HfZrTi2O8 in Cm, -2% uniaxial strain along [010] by DFT (PBEsol) → static ε<sub>r</sub> 18.9
Se in No. 152, (0001)-plane biaxial strain: +3% by PBE+D3(BJ) (remark: doubtful) → static ε<sub>r</sub> 19.6 [expt.: unstrained Se (trigonal, P3121): static permittivity 8.5]